Task: estimate the DFT (r2SCAN) result for O5Y2Zr (Pnma) (temperature: 300).
Answer: lattice thermal conductivity along the most conductive direction at room temperature (r2SCAN) 8.07 W/m·K, κL (avg., isotopically pure, 300 K, r2SCAN-BTE) 5.60 W/m·K, relative weight of four-phonon processes in the scattering of heat-conducting phonons at room temperature (r2SCAN Boltzmann transport) 4.0 %, thermal-conductivity-weighted median phonon mean free path at room temperature from r2SCAN BTE calculations 39.0 nm, κph,a (300 K, r2SCAN BTE) 4.32 W/m·K and BTE-calculated b-direction phonon thermal conductivity κph at room temperature in r2SCAN 8.07 W/m·K

Q: What does r²SCAN+rVV10 give for SbSe3Y (Pnma)?
A: The minimum optical phonon frequency at q = 0 is 25 cm⁻¹, the ω_max(Γ) with LO–TO splitting is 228 cm⁻¹ and the average frequency of the IR-active modes is 70 cm⁻¹.

Task: estimate the DFT (r2SCAN) result for PbPt2Sc5 (I4/mcm) (nonmagnetic calculation).
Answer: atomic volume 22 Å3/atom

Q: What does DFT-PBEsol give for Chevrel-phase Mo3S4?
A: The bulk modulus B is 77 GPa.

Q: What does r²SCAN+rVV10 give for BiO4Ta (I4_1/amd)?
A: The modulus of elasticity in shear is 35 GPa and the elastic modulus (E) is 97 GPa.

Q: What does Boltzmann equation in the hybrid HSE06 give for Li4O4Ti (Cmcm) (temperature: 300)?
A: The average lattice thermal conductivity at room temperature from the Boltzmann transport equation (HSE06) is 8.89 W/m·K, the HSE06-BTE phonon thermal conductivity at room temperature, minimised over all directions is 7.53 W/m·K, the κph anisotropy ratio (max/min, 300 K, HSE06-BTE) is 1.43, the HSE06 mean relative line width of the phonon modes at room temperature from the Peierls-Boltzmann equation is 2.39 % and the ratio of coherences' conductivity κC to total lattice thermal conductivity at room temperature (Boltzmann equation, HSE06) is 8.59 %.

Task: estimate the DFT (r2SCAN) result for Ag5Sc4Tm (P4/mmm).
Answer: atomic volume 20 Å3/atom

Task: estimate the DFT (r2SCAN) result for Cu3Cr4Te8 (Imm2).
Answer: total magnetic moment per atom 0.8 μB per atom

Q: What does ensemble Monte Carlo (on r²SCAN's valleys corrected by HSE06, with an input set by hand) give for BaCd2O3 (Imm2) (bands: hse06, direction: fastest, kelvin: 300, field: 300, length: 50, screening: 0.1943) (remark: with an input chosen by hand)?
A: The peak drift velocity vp of electrons is 1.97 10⁷ cm/s, the field required for 90% of maximum electron velocity is 250 kV/cm, the electron drift velocity vd at E = 300 kV/cm is 1.93 10⁷ cm/s, the average energy per electron in an electric field of 300 kV/cm is 0.372 eV, the average electron transit velocity for the first 50 nm traveled in a 300 kV/cm field is 1.90 10⁷ cm/s and the longitudinal electron mobility (∥ E, Monte Carlo) is 120 cm2/V·s.

Task: estimate the r²SCAN+U result for FeLi2O12ScSi4 (C2).
Answer: minimum optical phonon frequency at q = 0 86 cm⁻¹

Q: What does DFT (r2SCAN) give for Pt8Zn(301) (I4/mmm)?
A: The E_vac − EF is 5.5 eV.

Q: What does r²SCAN+U give for Mg6NiO8 (Fm-3m)?
A: The 4-phonon to total scattering rate ratio τ_4ph⁻¹/τ_tot⁻¹ for heat-carrying modes (phonon BTE, r2SCAN+U, 300 K) is 3.5 % and the r2SCAN+U isotope effect P = κ_pure/κ_nat − 1 on the lattice thermal conductivity at room temperature is 4.3 %.

Q: What does DFT (r2SCAN) give for Co4Fe2GaSi (R-3m)?
A: The total magnetic moment per atom is 1.4 μB per atom.

Q: What does derived from AMSET without the carriers' screening of phonons (r²SCAN's bands fitted to HSE06's, with spin-orbit coupling), and from the phonons' Boltzmann equation (r²SCAN) give for ordered Mg0.5Hg0.5Te (I-42d) (temperature: 300)?
A: The dimensionless figure of merit at 600 K, optimized over hole concentration, with the phonon thermal conductivity scaled from 300 K is 0.803.

Q: What does r²SCAN+rVV10 give for GaAlSb2 (R3m)?
A: The κph,a (300 K, r2SCAN BTE) is 41.33 W/m·K, the BTE-calculated b-direction phonon thermal conductivity κph at room temperature in r2SCAN is 41.33 W/m·K, the phonon thermal conductivity along the c axis at room temperature from r2SCAN Boltzmann transport calculations is 38.05 W/m·K, the thermal-conductivity-weighted median phonon mean free path at room temperature from r2SCAN BTE calculations is 825.6 nm, the κL (avg., isotopically pure, 300 K, r2SCAN-BTE) is 41.11 W/m·K and the relative weight of four-phonon processes in the scattering of heat-conducting phonons at room temperature (r2SCAN Boltzmann transport) is 18.9 %.

Q: What does r²SCAN+rVV10 give for O3RbTiTl (Pnma)?
A: The total magnetic moment per atom is 0.0 μB per atom.